At the r²SCAN level, SrCeAlS4 (P21/m) shows an energy of formation of -2.04 eV/atom.
According to r²SCAN, ordered Mg₀.₅Zn₀.₅Cu₂In (No. 123) has an energy of formation of -0.04 eV/atom.
At the r²SCAN level, TaNi14Sn (P4/mmm) shows an energy of formation of -0.07 eV/atom.
At the r²SCAN level, CeGd4N5 (I4/m) shows an energy of formation of -1.77 eV/atom.
According to r2SCAN+rVV10, AuSbSe₂ (No. 166) has an energy of formation of -0.02 eV/atom.
At the r2SCAN+rVV10 level, Fr₄NaCl₅ (No. 166) shows an energy of formation of -2.16 eV/atom.
According to r²SCAN, Cr₃MnB₄ (No. 25) has an energy of formation of -0.42 eV/atom.
According to r²SCAN, CuPdSe₃ (No. 11) has an energy of formation of -0.19 eV/atom.
At the r²SCAN level, La₆CuAl (No. 139) shows an energy of formation of -0.12 eV/atom.
At the r2SCAN+U+rVV10 level, NaAgCuBr₅ (No. 15) shows an energy of formation of -0.65 eV/atom.
According to r2SCAN+rVV10, CuVP₂S₆ (No. 1) has an energy of formation of -0.53 eV/atom.
According to r2SCAN+rVV10, Ba₂CaIn₂As₄ (No. 12) has an energy of formation of -1.06 eV/atom.
At the r2SCAN+rVV10 level, Na₃Tl₃PdBr₈ (No. 12) shows an energy of formation of -1.12 eV/atom.
At the r²SCAN level, KAcTiO₄ (No. 129) shows an energy of formation of -3.25 eV/atom.
According to r²SCAN, Sr₂Pd₆SnAs (No. 166) has an energy of formation of -0.64 eV/atom.
According to r²SCAN, YHf₃Al₈ (No. 160) has an energy of formation of -0.50 eV/atom.